Simulation summary

Within DFT (r2SCAN), the C_Si-Ga_Si complex in α-quartz silicon(IV) oxide (space group No. 154) (charge state -1) is found to have a Bader charge of one O atom 2.9 Å from the defect center of -1.50 e, a Bader charge of one Si atom 3.2 Å from the defect center of 3.26 e, a Bader charge of one O atom 3.3 Å from the defect center of -1.63 e, a Bader charge of one Si atom 3.5 Å from the defect center of 3.25 e, a Bader charge of one Si atom 3.6 Å from the defect center of 3.25 e and a Bader charge of one Si atom 3.8 Å from the defect center of 3.25 e.

N_O in sapphire (aluminium oxide) (charge state +3) was studied in DFT (r2SCAN), where its Bader charge of one O atom 1.8 Å from the defect center equals -1.08 e, its Bader charge of one O atom 2.0 Å from the defect center equals -1.10 e, its Al Bader charge averaged over 2 atoms located 2.0 Å from the center of the defect equals 2.50 e, its Bader charge of one Al atom 2.1 Å from the defect center equals 2.49 e, its O Bader charge averaged over 2 atoms located 2.6 Å from the center of the defect equals -1.67 e and its Bader charge of one Al atom 2.7 Å from the defect center equals 2.49 e.

A surface O atom (bonded to Hf, and to Hf of the adsorbate; accepting an H bond from O; level with the adsorbate-free surface's top heavy atom) beside the adsorbed product of the step O-Hf(NEt2)3* + H2O → O-Hf(NEt2)2(OH)* + HNEt2 (earlier: Hf(NEt2)4 binds at O-H and loses NEt2 as HNEt2) on hydroxylated monoclinic HfO₂(-111) surface (2.3 terminal OH/nm², 2.3 bridging OH/nm²) (at a coverage of 0.76/nm²) was studied in r2SCAN on r2SCAN+rVV10 geometries (remark: the product may have lower forms), where its net Bader charge of the oxygen atom in the ground state equals -1.24 e and its O Bader charge (core-hole state, incl. hole charge) equals -0.75 e.